DFT results

amorphous multicomponent oxide with In, Ga and Zn cations in a mole ratio of 1:2:1, Ga atom (neighbours O at 1.80, 1.82 and 1.86 Å; nearest metal Ga at 2.83 Å; 1.83 Å from the defect) at an O vacancy (charge +1; the missing O was bonded to 3 Ga; nearest metals Ga at 1.8 Å, Ga at 1.8 Å, Ga at 2.4 Å, Ga at 3.3 Å and Zn at 3.4 Å)
functional: HSE06 on r2SCAN geometries
remark: not checked against measurements; a learned potential made the glass; this method's Ga and In couplings were 30 to 70% too small in two measured radicals; the isotropic part lacks core polarization; this form is never the stable one in HSE06
a_iso for ⁶⁹Ga: 490 MHz
⁶⁹Ga principal HFCC (smallest in magnitude): 443 MHz
⁶⁹Ga hyperfine principal value (intermediate in magnitude): 446 MHz
gallium-69 principal hyperfine parameter A of largest magnitude: 582 MHz

β-Si3N4, Mg in an interstitial position (Mg_i), net charge +2 e
functional: r2SCAN meta-GGA
Mg-N bond length (6 nearest N atoms): 2.38 angstrom